Crystal	Space group	Case	Method	Result
gamma-germanium(IV) nitride	No. 227	-	DFT-r2SCAN	volume 9.9 Å³/atom
Ru2HfSi	Fm-3m	P on Si's site	DD-RSH-CAM	transition level above valence band (+1/0) 0.64 eV; transition level below conduction band (+1/0) 0.00 eV
rock-salt cerium mononitride	-	(1 1 0) face, outermost layer CeN, subsurface CeN	DFT-r2SCAN	moment within spheres of topmost atoms (Ce) 0.93 μB
CsSnSe3	P-1	I on Se's site, site 2i at 0.34 0.21 0.95	DD-RSH-CAM	transition level above valence band (+1/0) 1.89 eV; transition level below conduction band (+1/0) 0.55 eV; transition level above valence band (0/-1) 1.93 eV; transition level below conduction band (0/-1) 0.51 eV